[DFT-r2SCAN] S on a Ni site at the Σ7 (321)[-111] symmetric tilt grain boundary of CsCl-structured NiAl, one impurity atom per 0.92 nm² (remark: not checked against measurements): segregation energy at the most stable site, relative to a substitutional site in bulk NiAl (negative = favorable segregation) = -1.66 eV